First-principles data

With r²SCAN, we obtain for one additional N atom incorporated in an amorphous Ru$_{72}$B$_{28}$ matrix (in one cell, at the highest saddle of the easiest endless path, with nearby atoms Ru 1.88, Ru 1.90, Ru 1.93, Ru 1.97, Ru 2.32 Å away) (remark: a learned potential made the glass; no mode is imaginary here, as the unstable one also moves the host) a lowest of the three normal-mode frequencies of nitrogen in a rigid host of 348 cm-1, a frequency of the second-lowest of the three nitrogen vibrational modes with the host held fixed of 577 cm-1 and a frequency of the highest of three localized N vibrations with the host held fixed of 769 cm-1. With r²SCAN on HSE06 geometries, we obtain for a substitutional Al impurity at the Si site adjacent to a substitutional Al impurity at the Si site in tetragonal ZrSiO$_{4}$ in #141 (charge -1, spin 1/2, about Cs symmetry, nucleus: Zr with 8 O at 2.08 to 2.32 Å, 2.22 Å from the atom with the most spin) (remark: this charge is never the stable one; the isotropic part lacks core polarization; in a test radical the isotropic part was over 25% off the all-electron value) a ⁹¹Zr dipolar hyperfine term T (A∥ = a$_{iso}$ + 2T) of 0.47 MHz. Calculations on an O atom (in CHO2; bonded to C, and to Y of the surface) of reacted HCOOH (split into CHO2 (on Y) and H (on O)) on uncovered (111) face of Y$_{2}$O$_{3}$ in its bixbyite form (areal coverage of 0.52 per square nanometer) with PBEsol ΔSCF on r²SCAN+rVV10 geometries (remark: its lab check passed, but had no case like this; other products may be lower; less sure, as electrons probably drifted into a level that the hole pulls down) yield an E$_{B}$(O 1s) (adsorbate-free surface E$_{vac}$ = 0, calibrated to one experimental line) of 537.12 eV and an O 1s BE shift from the substrate signal of 3.08 eV. With PBEsol ΔSCF on r²SCAN+rVV10 geometries, we obtain for a Zr atom (in C6H18N3Zr; bonded to 3 N, and to 2 O of the surface) of the adsorbed product of the step Zr(NMe2)4 → Zr(NMe2)3* + NMe2* on bare wurtzite ZnO(10-10) (coverage 0.75 per nm²) (remark: its lab check passed, but had no case like this; its calibration, in a metal, may not carry over; the product may have lower forms; less sure for a transition metal in a compound) an E$_{B}$(Zr 3d5/2) (adsorbate-free surface E$_{vac}$ = 0, calibrated to one experimental line) of 186.21 eV. Calculations on the reaction Br(surface) + 1/2 F2(g) → F(surface) + 1/2 Br2(g) on Si(100)-(2×1), with one Br on each dimer atom, after replacing 6.8 Br per nm² by F (1.18 nm² cell) with r²SCAN+rVV10 (remark: this method missed its lab check on metals) yield an average reaction energy from zero to this coverage of -2.41 eV. With HSE, we obtain for O_i near the SiO$_{2}$/4H-SiC interface on the polar c-plane faces (0.7 Å into the amorphous SiO2 from interface 1, the Si face, (0001), of 4H-SiC against SiO2, bonded to 1 C + 1 Si at charge +2, bonded to 1 Si at charge -2) (remark: one site in one model; a metastable level; this method missed its lab check; includes rebonding) a vertical (+1 → 0) level relative to the valence band maximum of 4H-SiC of 2.23 eV, a Franck-Condon shift in the final state of the +1 → 0 charge transition of 1.79 eV and a 1D configuration coordinate offset ΔQ, charge states +1/0 of 4.3 amu^½ Å. With r²SCAN+rVV10, we obtain for a ferroelectric Pca2_1 Hf$_{0.5}$Zr$_{0.5}$O$_{2}$(001) film sandwiched between Mo(110) electrodes under short-circuit conditions (8 cation planes thick, ordered alloy, bcc Mo strained to fit the film, abrupt single-domain model, polarization counted from cubic fluorite, with Ti in place of the metal of the electrode's first plane at its top interface, polarized away from the top interface, planes counted from the interface that the polarization points away from) (remark: not checked against measurements) an average atoms-in-molecules (AIM) charge per cation in cation layer 7 of 2.66 e and an average atoms-in-molecules (AIM) charge per cation in cation layer 8 of 2.25 e. With HSE, we obtain for a substitutional C impurity at the O site adjacent to a substitutional Sn impurity at the Ga site in monoclinic Ga$_{2}$O$_{3}$ (charge 0, spin 1/2, on the Ga site with 6 O at a mean 2.00 Å and the O site with 3 Ga at a mean 1.87 Å, about Cs symmetry, nucleus: Ga with 3 O at 1.86 to 1.89 Å and 1 C at 1.87 Å, 1.87 Å from the atom with the most spin, mean of 2 alike) (remark: this charge is never the stable one; the isotropic part lacks core polarization) an isotropic hyperfine parameter a(⁶⁹Ga) of -170 MHz and a dipolar hyperfine coupling T(⁶⁹Ga) (A∥ = A$_{iso}$ + 2T) of 5.71 MHz. Calculations on an In atom (bonded to 5 O; to 4 O without the defect; 3.13 Å from the defect) at an O vacancy (charge +2; the missing O was bonded to 1 In, 1 Ga and 2 Zn; nearest metals Ga at 2.1 Å, Zn at 2.4 Å, In at 2.6 Å, Zn at 2.8 Å and In at 3.1 Å) in amorphous indium gallium zinc oxide with an atomic ratio of In:Ga:Zn = 2:1:2 with LAK on r²SCAN geometries (remark: such values missed their lab check, which had only other elements; a learned potential made the glass; includes a lasting rearrangement of the glass) yield a ¹¹⁵In quadrupolar coupling constant C_Q of 189 MHz. Calculations on the band of the bend of CH bonded to two C and Ru (the 6th highest in wavenumber of 6 such; 3 modes per cell) at the reacting site after the step Ru(EtCp)2 → C14H17Ru* + H* (Ru(EtCp)2 dissociates at a C-H bond of an ethyl's CH3) on Ir(111), with a quarter layer of O in fcc hollows (2×2) (1.0 nm² cell) with rev-vdW-DF2 (remark: such values missed their lab check in r2SCAN+rVV10; the product may have lower forms) yield an intensity-weighted band centre (harmonic) of 793 cm-1. With HSE, we obtain for C on As's site next to a vacancy of As in zinc-blende GaAs in F-43m (charge -1, spin 1/2, about C1 symmetry, nucleus: Ga with 3 As at 2.50 to 2.61 Å and 1 Ga at 2.84 Å, 3.56 Å from the atom with the most spin) (remark: this charge is never the stable one; the isotropic part lacks core polarization) a gallium-69 hyperfine parameter along the principal axis of weakest coupling of 264 MHz, a gallium-69 hyperfine parameter along the principal axis of second-strongest coupling of 271 MHz and a principal value of A(⁶⁹Ga) with the greatest magnitude of 295 MHz. With harmonic transition-state theory on RPBE//rev-vdW-DF2, we obtain for H elimination from adsorbed CH$_{3}$CHCH$_{2}$ to adsorbed CH$_{2}$CHCH$_{2}$ on Si-terminated PtSi(011) (lattice axes b < a < c) carrying 15.8 preadsorbed Si/nm² (1.58 nm² surface supercell) (remark: the surface itself rearranges; the layer rearranges into a lower form than its reference; an adsorbed state may be short-lived; the barrier may be too high, as the path starts above the reactants' lowest state; the search may have missed a lower arrangement of the layer) a 300 °C reverse rate constant per site at unit coverages, log10(k/s⁻¹) of 2.3.